Simulation summary

1. MnRhCoSi (#216): MACE-MPA-0 (machine-learned potential) lowest optical phonon at the zone centre (negative if imaginary) 191.6 cm⁻¹
2. SiC (#156): r2SCAN lowest optical phonon at the zone centre (negative if imaginary) 172.0 cm⁻¹, mean electronic relative permittivity 6.584, long-wavelength refractive index (mean over directions) 2.566, birefringence (extraordinary less ordinary index) 0.036 [experiment: SiC (phase not stated): electronic permittivity 6.7 (table mostly at 300 K), refractive index 2.65 (visible); SiC (α (4H or 6H)): size of the birefringence 0.043 (single crystal, at 589 nm)]
3. Ca₂Ti₂SnO₈ (#12): PBEsol lowest optical phonon at the zone centre (negative if imaginary) 62.23 cm⁻¹, mean electronic relative permittivity 4.402, long-wavelength refractive index (mean over directions) 2.098
4. Ca₃In₃Si₂TaO₁₄ (#150): MACE-MPA-0 (machine-learned potential) lowest optical phonon at the zone centre (negative if imaginary) -84.17 cm⁻¹
5. Ba3CaSe4 (P4/mmm): PBEsol lowest optical phonon at the zone centre (negative if imaginary) 37.85 cm⁻¹
6. Nb₅CoSi₂ (#115): PET-OMat-S (machine-learned potential) lowest optical phonon at the zone centre (negative if imaginary) 93.64 cm⁻¹
7. β-InSe, +2% uniaxial strain along [0001]: r2SCAN+D3(BJ) lowest optical phonon at the zone centre (negative if imaginary) 14.09 cm⁻¹
8. Na₂BeGeP₂ (#156): PBEsol lowest optical phonon at the zone centre (negative if imaginary) 54.33 cm⁻¹, onset of strong absorption (10 per μm) 1.888 eV, reflectance at 589 nm 39.57 %, refractive index at 589 nm 4.257, extinction coefficient at 589 nm 0.737, refractive index at 193 nm 1.265